We ran DFT-r2SCAN on Re_Mg in MgSe8Zn7 (F-43m, No. 216) (chemically ordered alloy) (remark: this charge state isn't settled) and found that its distance from the Re atom to its nearest neighbour, Se (charge 0) is 2.55 Å and its displacement of the Re atom from the lattice site (charge 0) is 0.02 Å.